RhCuZn4 (C2/m)
functional: LDA (VWN)
density of states within about 0.2 eV of the Fermi level: 0.343 states/eV per atom

TiAu4 (I4/m, #87)
functional: HSE
remark: doubtful: the average over energy may be far from the value at the Fermi level itself, and can even change the other way
density of states within about 0.2 eV of the Fermi level: 0.360 states/eV per atom

Nb3S2 (I4/mmm, #139)
functional: r2SCAN+rVV10
density of states within about 0.2 eV of the Fermi level: 0.458 states/eV per atom

TaMo3Ni2Co2 (Fmm2)
functional: r²SCAN
density of states within about 0.2 eV of the Fermi level: 0.717 states/eV per atom

TiTaNiSi5 (P4/mmm, #123)
functional: vdW-DF
density of states within about 0.2 eV of the Fermi level: 0.594 states/eV per atom

MnAg2 (C2/m), +1.5% biaxial strain in the (010) plane
functional: mBEEF
density of states within about 0.2 eV of the Fermi level: 0.407 states/eV per atom
largest spin moment on one atom: 4.205 μB

V2Au (C2/m, #12), +1% biaxial strain in the (100) plane, other dimensions held
functional: GGA-PBEsol
density of states within about 0.2 eV of the Fermi level: 0.997 states/eV per atom
energy relative to the unstrained cell: 3.612 meV/atom
mean in-plane stress, positive in tension: 3.952 GPa

GdSc2ZnN (P4/mmm)
functional: HSE
density of states within about 0.2 eV of the Fermi level: 0.458 states/eV per atom
spin polarisation near the Fermi level: -33.20 %
largest spin moment on one atom: 7.033 μB

LaY2Co2B2O3 (I4/mmm, #139), -0.5% biaxial strain in the (001) plane
functional: r²SCAN
density of states within about 0.2 eV of the Fermi level: 0.284 states/eV per atom
energy relative to the unstrained cell: 0.649 meV/atom
mean in-plane stress, positive in tension: -1.568 GPa

CoIr3 (Pm-3m), +1.2% biaxial strain in the (001) plane
functional: vdW-DF-C09
density of states within about 0.2 eV of the Fermi level: 1.429 states/eV per atom
mean Fermi velocity: 4.020 10⁵ m/s
energy relative to the unstrained cell: 6.754 meV/atom
mean in-plane stress, positive in tension: 6.435 GPa

RuCoAl (Cmcm, #63)
functional: WC
density of states within about 0.2 eV of the Fermi level: 0.932 states/eV per atom
spin polarisation near the Fermi level: -14.09 %
largest spin moment on one atom: 1.509 μB

SrCu2Ga2 (P4/nmm, #129)
functional: r2SCAN-L
density of states within about 0.2 eV of the Fermi level: 0.482 states/eV per atom